[r2SCAN on r2SCAN+rVV10 geometries] hydroxylated (1̄11) surface of monoclinic HfO₂ with 2.3 terminal and 2.3 bridging OH groups per nm², Cl atom (bonded to W) of intact adsorbed WCl6, coverage 0.76 × 10¹⁴ cm⁻² (remark: at best metastable, as a reacted form is lower; a bond of the surface opens; less sure, as electrons probably drifted into a level that the hole pulls down): atoms-in-molecules (AIM) charge on Cl with the core vacancy present and its charge counted = 0.10 e, Bader electrons gained by the adsorbate upon core-hole creation (overestimates the charge transfer) = 0.29